Computed values

r2SCAN on HSE06 geometries predicts that a defect pair of Al substituting for Sn and Ta substituting for Sn (Al_Sn–Ta_Sn) in rutile tin(IV) oxide (charge +1, spin 1/2, about Cs symmetry, nucleus: Sn with 6 O at 2.07 to 2.08 Å, 4.6 Å from the atom with the most spin) (remark: the isotropic part lacks core polarization) has an a_iso(¹¹⁹Sn) of 27.5 MHz and an axial component b of the tin-119 hyperfine tensor (A∥ = A_iso + 2b) of 0.57 MHz.